Calculated properties

Crystal  Theory  Remark  ΔG (700 K, 1 bar) [kJ mol⁻¹]
the gas-phase reaction Nb(SiH3)Cl4 → NbCl4 + SiH3  ωB97M-V//PBE0-D3(BJ)  not checked against measurements  20